{"formula": "hydroxylated α-cristobalite SiO2(101) (single silanols, 4.9 OH/nm²)", "case": "band of the torsion of OH bonded to Hf (the higher in wavenumber of 2 such; one mode per cell) at the reacting site before the step O-HfCl(OH)2* + H2O → O-Hf(OH)3* + HCl (earlier: HfCl4 binds at O-H and loses Cl as HCl, then H2O replaces the grafted group's Cl with OH, releasing HCl (twice)), cell area 1.6 nm²", "xc": "PBEsol", "remark": "such values missed their lab check in r2SCAN+rVV10; less sure, as it couples to atoms that were held", "harmonic vibrational wavenumber ν̃ [1/cm]": 436}
{"formula": "hydroxylated (-111) surface of monoclinic HfO2 with 2.3 terminal OH/nm² and 2.3 bridging OH/nm²", "case": "band of the bend of OH bonded to two Hf (the highest in wavenumber of 4 such; one mode per cell) at the reacting site after the step O-H* + SiCl4 → O-SiCl3* + HCl, cell area 1.3 nm²", "xc": "PBEsol", "remark": "such values missed their lab check in r2SCAN+rVV10; the product may have lower forms", "harmonic vibrational wavenumber ν̃ [1/cm]": 1103}
{"formula": "β-Si3N4(10-10) with 4.5 NH2 and 4.5 NH per nm²", "case": "gain peak (mostly the C-H stretch of CH3 bonded to N) in the infrared difference spectrum (after less before, reacting groups only, field normal to the surface, 20 cm-1 line width) of the step N-H* + Hf(NMe2)4 → N-Hf(NMe2)3* + HNMe2, 1.3 nm² cell", "xc": "r2SCAN+rVV10", "remark": "such values missed their lab check in r2SCAN+rVV10; the product may have lower forms", "harmonic vibrational wavenumber ν̃ [1/cm]": 3066}
{"formula": "Si(110) surface with all other sites capped by H", "case": "band of the P-H stretch of PH2 bonded to Ge (2 modes per cell) at the reacting site after the step PH3(g) → PH2* + H* (at two bonded surface atoms (bare Ge and bare Ge)), cell area 1.3 nm²", "xc": "rev-vdW-DF2", "remark": "the product may have lower forms", "harmonic freq. (intensity-weighted avg.) [1/cm]": 2291}
{"formula": "pristine Ru(0001) slab", "case": "band of the Zn-C stretch of CH2 bonded to C and Zn (one mode per cell) at the reacting site after the step ZnEt2 → ZnEt* + Et*, cell area 1.0 nm²", "xc": "rev-vdW-DF2", "remark": "such values missed their lab check in r2SCAN+rVV10; the product may have lower forms", "harmonic vibrational wavenumber ν̃ [1/cm]": 494}